Computed values

orthorhombic InBiTe (Pnma), Sb_Te, 12.5% Sb
functional: DFT-PBEsol
remark: doubtful
net magnetic moment of the simulation cell (spin only): 0.328 Bohr magnetons
largest atomic spin magnetic moment: 0.051 Bohr magnetons

orthorhombic ZrPtSi2 (Cmcm)
functional: DFT-PBEsol
Debye temperature ΘD from the average sound velocity: 385.9 K